Computed values

Calculations on NbWV2O8 (niobium tungsten vanadium oxide) (space group P2/m) (+2% [100] uniaxial strain) with GGA-PBE yield an a-axis length of 4.842 Å, a b-axis length of 2.927 Å, a cell parameter along the c axis of 9.379 Å, a calculated density of 6.331 g/cm3, a mean nearest-neighbor separation of 1.975 Å and a shortest V nearest-neighbour distance of 1.959 Å.